| crystal | space group | method | remark | enthalpy of formation [eV per atom] |
|---|---|---|---|---|
| tetragonal intermetallic RuCoPtAl3 | P4mm, No. 99 | vdW-DF2 | doubtful: it includes the strain energy of another functional's geometry | -0.71 |